Computed values

At the ωB97M-V//PBE0-D3(BJ) level, the gas-phase reaction Sc(OMe)3 + H2O → Sc(OH)(OMe)2 + MeOH (remark: not checked against measurements) shows a reaction enthalpy at 298 K of 6.0 kJ/mol, a Gibbs energy of reaction at 298 K and 1 bar of 2 kJ/mol, a Gibbs energy of reaction at 500 K and 1 bar of -3 kJ/mol and a Gibbs energy of reaction at 700 K and 1 bar of -8 kJ/mol.

According to r2SCAN+rVV10//PBE0-D3(BJ), the gas-phase reaction SiH2F2 → SiHF + HF (remark: not checked against measurements) has a reaction enthalpy at 298 K of 367.5 kJ/mol.

At the ωB97M(2)//PBE0-D3(BJ) level, the gas-phase reaction Si2Cl6 + NH3 → SiCl3(NH2) + SiHCl3 (remark: not checked against measurements) shows a reaction enthalpy at 298 K of -78.1 kJ/mol.

At the rev-vdW-DF2//PBE0-D3(BJ) level, the gas-phase reaction Al(N(CH3)2)2Br → Al(N(CH3)2)(CH3N)Br + CH3 (remark: not checked against measurements) shows a reaction enthalpy at 298 K of 356.0 kJ/mol.

At the r2SCAN-D4//PBE0-D3(BJ) level, the gas-phase reaction SeH(iBu) → SeH2 + Me2C=CH2 (remark: not checked against measurements) shows a reaction enthalpy at 298 K of 66.4 kJ/mol.

According to r2SCAN-D4//ωB97X-D3(BJ), the gas-phase reaction MoCl5 + cyclo[OSiH2OSiH2OSiH2] → Mo(OSiH2OSiH2OSiH2Cl)Cl4 (second reactant: a molecular model of a siloxane ring of three Si; surface modeled: silica) (remark: not checked against measurements; the new group bends back onto the metal, which a surface may not allow; the bond is only partly broken in the product) has a reaction enthalpy at 298 K of -42.6 kJ/mol.

According to PW6B95-D3(BJ)//ωB97X-D3(BJ), the gas-phase addition pathway from MoOF4 + BH3 to MoH(BH2O)F4 (remark: not checked against measurements; a species has a lower, rearranged form) has a reaction enthalpy at 298 K of 2.6 kJ/mol.

According to optB88-vdW//PBE0-D3(BJ), the gas-phase reaction Rh(C2H4)2Cp → Rh(C2H4)2 + Cp (remark: not checked against measurements) has a reaction enthalpy at 298 K of 331.7 kJ/mol.

According to ωB97M-V//PBE0-D3(BJ), the gas-phase reaction CH3NHCCH → CHCNH + CH3 has a reaction enthalpy at 298 K of 281.0 kJ/mol.

At the r2SCAN-D4//ωB97X-D3(BJ) level, the gas-phase abstraction Ir(MeCp)(chd) + H → Ir(cyclo[C(CH2)CHCHCHCH])(chd) + H2 (chd: 1,3-cyclohexadiene) (remark: the same calculation in ωB97M-V missed its lab check on transition metals' reaction enthalpies) shows a reaction enthalpy at 298 K of -66.6 kJ/mol.

At the PW6B95-D3(BJ)//ωB97X-D3(BJ) level, the gas-phase addition pathway from OsO4 + NH3 to OsO2(NH2O)(OH) (remark: not checked against measurements) shows a reaction enthalpy at 298 K of 81.7 kJ/mol.

At the CCSD(T)//ωB97X-D3(BJ) level, H + IrH(CO)4 → H2 + Ir(CO)4 (abstraction, gas phase) (remark: the same calculation in ωB97M-V missed its lab check on transition metals' reaction enthalpies; strong spin-orbit coupling is left out) shows a reaction enthalpy at 298 K of -123.1 kJ/mol.

According to PBE0-D3(BJ)//ωB97X-D3(BJ), the gas-phase abstraction Ru(CH2CHCHCH2)(PhEt) + H → Ru(cyclo[C(CHCH3)CHCHCHCHCH])(CH2CHCHCH2) + H2 (PhEt: ethylbenzene) (remark: the same calculation in ωB97M-V missed its lab check on transition metals' reaction enthalpies) has a reaction enthalpy at 298 K of -57.4 kJ/mol.

At the ωB97M-V//PBE0-D3(BJ) level, the gas-phase reaction IrHF4 → IrF3 + HF (remark: not checked against measurements; spin-orbit coupling is treated only roughly; a ground state's spin is unsure) shows a reaction enthalpy at 298 K of 18.9 kJ/mol, a Gibbs energy of reaction at 298 K and 1 bar of -27 kJ/mol, a Gibbs energy of reaction at 500 K and 1 bar of -58 kJ/mol and a Gibbs energy of reaction at 700 K and 1 bar of -88 kJ/mol.

According to r2SCAN-D4//PBE0-D3(BJ), the gas-phase reaction Al(C2H5)2(acac) → Al(C2H5)2 + acac (acac: acetylacetonate) (remark: not checked against measurements) has a reaction enthalpy at 298 K of 564.3 kJ/mol.

According to CCSD(T)//ωB97X-D3(BJ), the ligand-exchange pathway from SiH(CH3)3 + Zn(C2H5)2 to SiH(CH2CH3)(CH3)2 + Zn(C2H5)(CH3) in the gas phase (remark: not checked against measurements) has a reaction enthalpy at 298 K of -7.6 kJ/mol.

According to ωB97M(2)//PBE0-D3(BJ), the gas-phase reaction SiCl(CH3)3 → Si(CH2)(CH3)2 + HCl (remark: not checked against measurements) has a reaction enthalpy at 298 K of 325.9 kJ/mol.

At the PW6B95-D3(BJ)//ωB97X-D3(BJ) level, the gas-phase addition pathway from MoO2Cl2 + SiH2Cl2 to MoO(SiH2ClO)Cl3 (remark: not checked against measurements) shows a reaction enthalpy at 298 K of -24.2 kJ/mol.

At the PBE0-D3(BJ) level, the gas-phase reaction Cu(dmap)2 → Cu(CH3N(CH3)CH2CHO)(dmap) + CH3 (dmap: 1-dimethylamino-2-propoxide) (remark: not checked against measurements; a species has a lower, rearranged form) shows a reaction enthalpy at 298 K of 288.8 kJ/mol and a reaction entropy at 298 K and 1 bar of 197 J/(mol K).

At the CCSD(T)//PBE0-D3(BJ) level, the gas-phase reaction SiH3(NSi2H6) → SiH(NSi2H6) + H2 (NSi2H6: disilylamido) shows a reaction enthalpy at 298 K of 173.9 kJ/mol.

At the RPBE//PBE0-D3(BJ) level, the gas-phase reaction CH2CHNH2 → CH2CHNH + H shows a reaction enthalpy at 298 K of 343.4 kJ/mol.

At the r2SCAN-D4//PBE0-D3(BJ) level, the gas-phase reaction Ta(NtBu)(NEt2)3 + H2O → Ta(NtBu)(NEt2)2(OH) + HNEt2 (remark: not checked against measurements) shows a reaction enthalpy at 298 K of -55.3 kJ/mol.

According to PBE0-D3(BJ), the gas-phase reaction Hf(NiPr2)4 → HfH(NiPr2)3 + iPrN=CMe2 (remark: not checked against measurements) has a reaction enthalpy at 298 K of 134.8 kJ/mol and a reaction entropy at 298 K and 1 bar of 237 J/(mol K).

At the PW6B95-D3(BJ)//ωB97X-D3(BJ) level, the gas-phase oxidative addition RhCp(CO) + SiH4 → RhH(SiH3)Cp(CO) (remark: the same calculation in ωB97M-V missed its lab check on transition metals' reaction enthalpies) shows a reaction enthalpy at 298 K of -193.3 kJ/mol.